- CdSb-type zinc monoarsenide: r²SCAN highest polar longitudinal frequency 244 cm-1
- Ag$_2$MgSiS$_4$ (space group I$\bar{4}$2m): r²SCAN highest polar longitudinal frequency 543 cm-1
- YScGe$_2$O$_7$ (space group C2): r²SCAN highest polar longitudinal frequency 945 cm-1
- rhombohedral cobalt zirconium hexafluoride (space group R$\bar{3}$): r2SCAN+U and HSE06 highest polar longitudinal frequency 644 cm-1
- Sr$_2$Sn$_3$O$_8$ (space group P6$_3$mc): r²SCAN highest polar longitudinal frequency 654 cm-1
- InSnVF$_6$ (space group P1): r2SCAN+U+rVV10 and HSE06 highest polar longitudinal frequency 605 cm-1
- SrGa$_2$As$_2$O$_7$ (space group R32): r²SCAN highest polar longitudinal frequency 985 cm-1
- CaZn$_7$O$_8$ (space group P3m1): r²SCAN highest polar longitudinal frequency 586 cm-1
- zinc manganese oxide (space group I4$_1$/a): r2SCAN+U and HSE06 highest polar longitudinal frequency 734 cm-1
- Co$_2$(TeO$_3$)F$_2$ (space group Pnma): r2SCAN+U and HSE06 highest polar longitudinal frequency 775 cm-1
- perovskite LaErO$_3$: r²SCAN highest polar longitudinal frequency 603 cm-1
- PtGeS$_4$ (space group C2/m): r2SCAN and r2SCAN+rVV10 highest polar longitudinal frequency 354 cm-1